First-principles data

1. Hf2Ti2CN3 (P-3m1), on the lattice of Hf2Zr2CN3: HSE calculated E<sub>gap</sub> 0.0 eV
2. ordered Hf<sub>0.5</sub>Ti<sub>2.5</sub>MoGa<sub>2</sub> (C2/m), ε<sub>biax</sub> = +2.4% in the (001) plane: GGA-PBEsol calculated E<sub>gap</sub> 0.0 eV